Computed values

4H-SiC, Be$_\text{Si}$, 4H structure, h site of the Si sublattice, defect charge -2, 1 × 10^20 defects per cm³, scattering by free carriers omitted, mean over directions; PBEsol (partly with r²SCAN force constants) + T-matrix and Boltzmann transport (remark: the same calculation in r2SCAN missed its lab check on dopants that give free carriers; the change in the bonds probably reaches beyond the atoms calculated); κ$_{lat}$ at room temperature with the defects modeled as pure mass disorder 359 W/(m·K)